First-principles data

Q: What does DFT-PBE give for the (001) surface plane of ThNi2 in P4/nmm (spin-paired calculation)?
A: The WF is 3.02 eV.